{"formula": "CoReO4", "sg": "Cmmm", "xc": "r²SCAN+U+rVV10", "theoretical minimum direct band gap [eV]": 0.31}
{"formula": "ErAgTe₂", "sg": "P3m1", "xc": "r2SCAN meta-GGA", "mass density [g/cc]": 7.01, "decomposition energy ΔE_d (compound minus competing phases) [meV atom⁻¹]": 21, "measured": "density = 7.8 g/cm³ (trigonal, CuScS2 type, single crystal, X-ray)"}
{"formula": "Cs₃VF₆", "sg": "I4/m", "xc": "HSE06 hybrid DFT", "theoretical minimum direct band gap [eV]": 3.57}
{"formula": "Mn2Fe5O12", "sg": "R-3", "xc": "r²SCAN+U", "mass density [g/cc]": 5.11, "Fermi-level density of states [per eV per atom]": 0.367}
{"formula": "Ac₂MgO₄", "sg": "Cmce", "xc": "HSE06 hybrid DFT", "theoretical minimum direct band gap [eV]": 4.27, "mass density [g/cc]": 8.81, "decomposition energy ΔE_d (compound minus competing phases) [meV atom⁻¹]": 24}
{"formula": "Nd2HgO4", "sg": "C2/m", "xc": "r²SCAN+rVV10", "remark": "4f levels left out", "theoretical energy gap [eV]": 2.75}
{"formula": "Tl2P2S6", "sg": "Immm", "xc": "r²SCAN+rVV10", "net magnetic moment μ [μB/atom]": 0.00}
{"formula": "Pb₂BrCl₃", "sg": "Pmc2₁", "xc": "r²SCAN+rVV10", "ΔH_f [eV/atom]": -1.35}
{"formula": "AlSeBr", "sg": "Pca2₁", "xc": "HSE06+D3", "theoretical minimum direct band gap [eV]": 4.60, "mass density [g/cc]": 3.77, "decomposition energy ΔE_d (compound minus competing phases) [meV atom⁻¹]": 12, "measured": "AlSeBr (monoclinic, P21/m): density = 2.98 g/cm³"}
{"formula": "Ca₂ZrSnO₆", "sg": "P2₁/c", "xc": "GGA-PBE", "theoretical minimum direct band gap [eV]": 4.01}
{"formula": "PdNb2S5", "sg": "C2/m", "xc": "r²SCAN+rVV10", "volume per atom [Å^3/atom]": 18.8}
{"formula": "Hf₃TaC₄", "sg": "Pm3̄m", "xc": "GGA-PBE", "mass density [g/cc]": 13.04, "decomposition energy ΔE_d (compound minus competing phases) [meV atom⁻¹]": 4, "cohesive energy [eV/atom]": 8.21, "Fermi-level density of states [per eV per atom]": 0.20}